Calculations on ScYN2 (space group P3m1) with rSCAN yield a hole effective mass (harmonic mean over directions) of 0.459 mₑ.
Calculations on zinc-blende ZnSe (space group F-43m) with WC yield a hole effective mass (harmonic mean over directions) of 0.211 mₑ. Measurements on it find a hole mass of 0.6 m_e (zincblende).
Calculations on zincblende indium phosphide (under biaxial strain of +1.5% in the (001) plane, other dimensions fixed) with PBEsol yield a hole effective mass (harmonic mean over directions) of 0.080 mₑ, a strain energy of 5.004 meV/atom and an average in-plane normal stress (+ tensile, − compressive) of 2.063 GPa. In the lab, unstrained InP (zincblende, F-43m) shows a hole mass of 0.6 m_e.
Calculations on ScInN2 (space group R3m) with PBEsol (remark: doubtful) yield a hole effective mass (harmonic mean over directions) of 0.936 mₑ.